Calculated properties

[r²SCAN] Be2Ni3Si2 (R3m), (01-12) slab, no spin: surface energy = 1.82 J/m²
[r²SCAN] Ca4LaBiTa2O12 (P1), (100) surface: surface energy = 1.17 J/m²
[r²SCAN+rVV10] MoSe4W (P-6m2), (11-28) slab: surface energy = 1.07 J/m²
[r²SCAN] Cu2O3 (Fdd2), (111) surface (remark: may be polar): surface energy = 0.84 J/m²
[PBEsol] Al4CaLiZn3 (P4/mmm), (100) slab: surface energy = 1.05 J/m²
[r²SCAN] Ru2AlSi (Fm-3m), (210) surface: surface energy = 2.64 J/m²
[r²SCAN+rVV10] Au2Cd3 (P-3m1), (02-21) slab (remark: perhaps lowered by a distortion): surface energy = 0.97 J/m²
[r²SCAN] BaTiSi2O7 (P4bm), (111) surface (remark: may be polar): surface energy = 1.21 J/m²
[r²SCAN] Sc31N32 (Pm-3m), (100) surface: surface energy = 1.31 J/m²
[r²SCAN+rVV10] GeN2Si (P3m1), (11-20) slab: surface energy = 0.87 J/m²
[r²SCAN] Ir4OsPtSb6Ta3Y3 (Pmm2), (011) slab (remark: may be polar): surface energy = 1.68 J/m²
[r²SCAN] Ti2NbC2 (C2/c), (131) surface: surface energy = 2.05 J/m²
[r²SCAN] OSn (R-3), (10-10) slab: surface energy = 0.36 J/m²
[r²SCAN] CuSiTa (I4/mmm), (001) slab: surface energy = 2.06 J/m²
[r²SCAN+rVV10] BiO4SeYZr (R3m), (10-11) slab: surface energy = 0.88 J/m²
[r²SCAN] Fe2Zn (Immm), (110) slab: surface energy = 1.83 J/m²